Computed values

Crystal, Case, Theory, Remark, Result
pristine Cu(100), "ordered monolayer of the phosphonic acid C6H7O3P (R-PO(OH)2 → RPO3H* + ½ H2, R = phenyl), surface density 5.26 molecules per nm², 2 in each cell", BEEF-vdW on rev-vdW-DF2 geometries, "not checked against measurements; a proton has passed between the heads, so the equation gives their average form", energy change per molecule on reaction of the gas with the uncoated surface (negative if energy is released) -0.88 eV
α-quartz SiO2(0001) with 9.7 geminal silanols per nm², "ordered monolayer of the silanetriol C12H28O3Si (O-H* + R-Si(OH)3 → O-Si(OH)2R* + H2O, R = dodecyl), 3.25 molecules per nm², 2 per cell", rev-vdW-DF2, not checked against measurements; the silanes aren't cross-linked, energy change per molecule on reaction of the gas with the uncoated surface (negative if energy is released) -1.20 eV; monolayer formation energy per unit area from the uncoated surface and the gas (negative if favourable) -3.9 eV/nm²
bare Ru(0001), "ordered monolayer of the phosphonic acid C12H24F3O3P (R-PO(OH)2 → RPO3H* + ½ H2, R = 12,12,12-trifluorododecyl), 4.54 molecules per nm², 2 per cell", r2SCAN+rVV10 on rev-vdW-DF2 geometries, not checked against measurements, energy change per molecule on reaction of the gas with the uncoated surface (negative if energy is released) -3.39 eV; work function of the bare surface 5.16 eV
"β-Si₃N₄(0001) (6.0 OH/nm², 6.0 NH/nm²)", "ordered monolayer of the silanetriol C4H12O3Si (O-H* + R-Si(OH)3 → O-Si(OH)2R* + H2O, R = butyl), surface density 4 molecules per nm², 2 in each cell", BEEF-vdW on rev-vdW-DF2 geometries, not checked against measurements; the silanes aren't cross-linked, energy change per molecule on reaction of the gas with the uncoated surface (negative if energy is released) -0.47 eV
clean α-Al₂O₃(0001) surface, "ordered monolayer of the thiol C12H23F3S (R-SH → RS* + H*, R = 12,12,12-trifluorododecyl, H* on a surface anion), surface density 3.41 molecules per nm², 2 in each cell", rev-vdW-DF2, not checked against measurements, energy change per molecule on reaction of the gas with the uncoated surface (negative if energy is released) -2.37 eV; monolayer formation energy per unit area from the uncoated surface and the gas (negative if favourable) -8.1 eV/nm²
clean monoclinic WO₃(001), "ordered monolayer of the phosphonic acid C2H7O3P (R-PO(OH)2 → RPO3H* + H*, R = ethyl, H* on a surface anion), surface density 1.84 molecules per nm², 1 in each cell", rev-vdW-DF2, "not checked against measurements; protons moved, so the layer isn't quite the equation's product", energy change per molecule on reaction of the gas with the uncoated surface (negative if energy is released) -2.12 eV; monolayer formation energy per unit area from the uncoated surface and the gas (negative if favourable) -3.9 eV/nm²
pristine Ta(110), "ordered monolayer of the phosphonic acid C18H39O3P (R-PO(OH)2 → RPO3H* + ½ H2, R = octadecyl), surface density 4.35 molecules per nm², 1 in each cell", r2SCAN+rVV10 on rev-vdW-DF2 geometries, not checked against measurements, energy change per molecule on reaction of the gas with the uncoated surface (negative if energy is released) -4.68 eV; work function of the bare surface 5.01 eV
pristine W(110), "ordered monolayer of the phosphonic acid C12H27O3P (R-PO(OH)2 → RPO3H* + ½ H2, R = dodecyl), surface density 4.04 molecules per nm², 2 in each cell", BEEF-vdW on rev-vdW-DF2 geometries, not checked against measurements, energy change per molecule on reaction of the gas with the uncoated surface (negative if energy is released) -2.99 eV; work function of the bare surface 5.07 eV
clean monoclinic ZrO₂(1̄11), "ordered monolayer of the carboxylic acid C3H6O2 (R-COOH → RCOO* + H*, R = ethyl, H* on a surface anion), surface density 2.25 molecules per nm², 1 in each cell", optB88-vdW on rev-vdW-DF2 geometries, not checked against measurements, energy change per molecule on reaction of the gas with the uncoated surface (negative if energy is released) -2.59 eV
clean monoclinic HfO₂(001), "ordered monolayer of the phosphonic acid C11H25O4P (R-PO(OH)2 → RPO3H* + H*, R = 11-hydroxyundecyl, H* on a surface anion), surface density 2.53 molecules per nm², 2 in each cell", optB88-vdW on rev-vdW-DF2 geometries, "not checked against measurements; protons moved, so the layer isn't quite the equation's product; includes a rearrangement of the surface", energy change per molecule on reaction of the gas with the uncoated surface (negative if energy is released) -5.05 eV
pristine Ag(111), "ordered monolayer of the thiol C18H38S (R-SH → RS* + ½ H2, R = octadecyl), surface density 4.63 molecules per nm², 1 in each cell", r2SCAN+rVV10 on rev-vdW-DF2 geometries, not checked against measurements; without the metal adatoms that real thiolates bind, energy change per molecule on reaction of the gas with the uncoated surface (negative if energy is released) -2.33 eV
bare anatase TiO₂(101) slab, "ordered monolayer of the sulfonic acid C12H26O3S (R-SO3H → RSO3* + H*, R = dodecyl, H* on a surface anion), surface density 3.45 molecules per nm², 2 in each cell", BEEF-vdW on rev-vdW-DF2 geometries, not checked against measurements, energy change per molecule on reaction of the gas with the uncoated surface (negative if energy is released) -2.11 eV
pristine Au(111), "ordered monolayer of the thiol C12H26S (R-SH → RS* + ½ H2, R = dodecyl), surface density 4.58 molecules per nm², 1 in each cell", r2SCAN+rVV10 on rev-vdW-DF2 geometries, not checked against measurements; without the metal adatoms that real thiolates bind; without the herringbone reconstruction, energy change per molecule on reaction of the gas with the uncoated surface (negative if energy is released) -1.59 eV
bare Co(0001), "ordered monolayer of the thiol C11H24OS (R-SH → RS* + ½ H2, R = 11-hydroxyundecyl), 4.76 molecules per nm², 1 per cell", optB88-vdW on rev-vdW-DF2 geometries, not checked against measurements, energy change per molecule on reaction of the gas with the uncoated surface (negative if energy is released) -2.97 eV
bare Cu2O(111), "ordered monolayer of the amine C4H11N (R-NH2 → RNH2*, R = butyl), 4.84 molecules per nm², 3 per cell", optB88-vdW on rev-vdW-DF2 geometries, not checked against measurements; a non-stoichiometric surface may be more stable; not every molecule is bonded to the surface; includes a rearrangement of the surface, energy change per molecule on reaction of the gas with the uncoated surface (negative if energy is released) -1.73 eV
bare Mo(110), "ordered monolayer of the carboxylic acid C19H38O2 (R-COOH → RCOO* + ½ H2, R = octadecyl), 4.77 molecules per nm², 1 per cell", optB88-vdW on rev-vdW-DF2 geometries, "not checked against measurements; a carboxylate has bent over, and binds through its carbon too", energy change per molecule on reaction of the gas with the uncoated surface (negative if energy is released) -4.32 eV
H-terminated Si(100)-(2×1) (one H per dimer atom), "ordered monolayer of the alkene C20H40 (Si-H* + R-CH=CH2 → Si-CH2CH2R*, R = octadecyl), surface density 3.38 molecules per nm², 2 in each cell", BEEF-vdW on rev-vdW-DF2 geometries, not checked against measurements, energy change per molecule on reaction of the gas with the uncoated surface (negative if energy is released) -2.11 eV
bare TiN(100), "ordered monolayer of the phosphonic acid C2H7O3P (R-PO(OH)2 → RPO3H* + ½ H2, R = ethyl), 3.74 molecules per nm², 1 per cell", optB88-vdW on rev-vdW-DF2 geometries, not checked against measurements, energy change per molecule on reaction of the gas with the uncoated surface (negative if energy is released) -3.41 eV
"Ge(100)-(2×1), with one H on each dimer atom", "ordered monolayer of the alkene C4H8 (Ge-H* + R-CH=CH2 → Ge-CH2CH2R*, R = ethyl), 3.13 molecules per nm², 1 per cell", r2SCAN+rVV10 on rev-vdW-DF2 geometries, not checked against measurements, energy change per molecule on reaction of the gas with the uncoated surface (negative if energy is released) -1.60 eV